tetragonal Zr4MoIn3 (space group P4/mmm, #123)
functional: LDA
DOS within ~0.4 eV of EF: 0.663 states/eV per atom

tetragonal Ta2TiC2Si (space group I4mm, #107), neutral Ti vacancy (V_Ti), 30-atom cell
functional: GGA-PBEsol
DOS within ~0.4 eV of EF: 0.437 states/eV per atom

rhombohedral Sc2Ir3Sn2 (space group R3m, #160), neutral Ir vacancy (V_Ir) (site 3 of 3), 28-atom cell
functional: r²SCAN
DOS within ~0.4 eV of EF: 0.407 states/eV per atom

hexagonal Mg3Y3PdCuGa (space group P-6, #174)
functional: HSE
DOS within ~0.4 eV of EF: 0.583 states/eV per atom